r2SCAN+rVV10 with HSE06 band edges run on Pn-3m SiC2N4(110) on F-43m BAs(110) finished: valence band offset of the film with respect to the substrate = -2.10 eV, conduction band offset of the film with respect to the substrate = 1.71 eV
r2SCAN+rVV10 run on Mo0.5W0.5Te2 on MoTe2 finished: binding energy E_b = 17.1 meV/Å², interlayer separation = 3.90 Å, interface dipole Δ = 0.0186 eV
r2SCAN+rVV10 run on ScPtSb (110) covered by HoAuSn (110) finished: work of separation = 3.14 J/m2, smallest cross-interface atomic separation = 2.76 Å, interface dipole Δ = 0.00382 eV
r2SCAN+rVV10 run on hexagonal Co (0001) covered by Mg (0001) finished: work of separation = 2.59 J/m2, smallest cross-interface atomic separation = 2.53 Å, contact potential difference = -1.19 eV
r2SCAN+rVV10 run on Pm-3m SrHg(110) on Pnma CaSnO3(001) (remark: this method failed a lab check: work of separation) finished: work of separation = 1.94 J/m2
r2SCAN+rVV10 run on Sc2O3 (100) covered by GeAsSe (001) finished: work of separation = 0.782 J/m2, smallest cross-interface atomic separation = 1.78 Å, interface dipole Δ = 0.676 eV
r2SCAN+rVV10 with HSE06 band edges run on SrSb2O6 (10-11) with a Pd (111) overlayer (remark: this method failed a lab check: a barrier's change between two metals on one substrate) finished: electron injection barrier = 1.54 eV, hole injection barrier = 3.31 eV
r2SCAN run on Pd6As (space group P4/mmm) finished: crystal density = 10.82 g cm⁻³, energy relative to the most stable decomposition products = 9 meV per atom, E_coh = 4.14 eV per atom, Fermi-level density of states = 0.57 per eV per atom
r2SCAN+rVV10 run on Cu (001) deposited on rutile-structured TiO2 (110) finished: interface spacing = 1.69 Å
r2SCAN+rVV10 with HSE06 band edges run on SnSe2/PtTeS vdW heterojunction finished: conduction band offset of the top layer with respect to the bottom layer = 0.106 eV
r2SCAN+rVV10 with HSE06 band edges run on InGaP2 (001) [zincblende (100)] grown on CaZn2As2 (10-11) finished: valence band offset of the film with respect to the substrate = -0.659 eV, conduction band offset of the film with respect to the substrate = -0.0925 eV
r2SCAN+rVV10 run on Rb2PtS2 (011) covered by LiF (100) finished: work of separation = 0.308 J/m2, smallest cross-interface atomic separation = 2.83 Å, interface dipole Δ = 0.310 eV
r2SCAN+rVV10 with HSE06 band edges run on DyCl3 (001) grown on ZnGa2O4 (100) (remark: 4f levels left out) finished: valence band offset of the film with respect to the substrate = 0.613 eV, conduction band offset of the film with respect to the substrate = 0.978 eV
r2SCAN with HSE06 band edges run on PdZr on amorphous ZrO2 (remark: a learned potential made the glass; doubtful) finished: hole injection barrier = 4.10 eV
HSE06 with r2SCAN's spin-orbit shift run on PdS2/ZrS2 vdW heterojunction finished: calculated E_g(bottom layer) = 1.98 eV, calculated E_g(top layer) = 2.21 eV
r2SCAN+rVV10 run on CrSi2 (10-10) covered by BiSe2 (100) finished: smallest cross-interface atomic separation = 2.38 Å
r2SCAN+rVV10 run on Pb2ZrTiO6 (110) [perovskite (100)] covered by CsAu (100) finished: work of separation = 0.590 J/m2, smallest cross-interface atomic separation = 2.98 Å, interface dipole Δ = -2.69 eV
HSE06+SOC run on junction between GaSb0.5As0.5 and Al0.25In0.75As on InP(001) finished: conduction band offset of the second layer with respect to the first layer = -0.296 eV, valence band offset of the first layer with respect to the second layer = 0.434 eV, calculated E_g(first layer) = 0.741 eV, calculated E_g(second layer) = 0.878 eV
r2SCAN+rVV10 run on BiOBr on PtTe2 (remark: unreliable, as it has next to no gap) finished: binding energy E_b = 12.3 meV/Å², interlayer separation = 3.65 Å, interface dipole Δ = -0.0400 eV
r2SCAN+rVV10 with HSE06 band edges run on AlInAs2 (100) [zincblende (110)] with an Ag (110) overlayer (remark: this method failed a lab check: a barrier's change between two metals on one substrate) finished: electron injection barrier = 0.860 eV, hole injection barrier = 0.538 eV
r2SCAN+rVV10 run on tetragonal ZrO2 (100) covered by Lu2Sn2O7 (110) finished: work of separation = 1.90 J/m2, smallest cross-interface atomic separation = 2.02 Å, interface dipole Δ = 0.173 eV
r2SCAN+rVV10 run on Cu(111) on KCl(001) (rock salt structure) (remark: this method failed a lab check: a work of adhesion's change between two substrates) finished: work of separation = 0.390 J/m2, work of adhesion (capped at twice the metal surface energy) = 0.393 J/m2, θ_c = 142 degrees
r2SCAN+rVV10 with HSE06 band edges run on KMgH3 (110) grown on Si (110) finished: valence band offset of the film with respect to the substrate = -2.60 eV, conduction band offset of the film with respect to the substrate = -0.0988 eV
r2SCAN+rVV10 with HSE06 band edges run on ZnPS3/SnSe2 vdW heterojunction (remark: this method failed a lab check: barrier for holes) finished: valence band offset of the bottom layer with respect to the top layer = 0.279 eV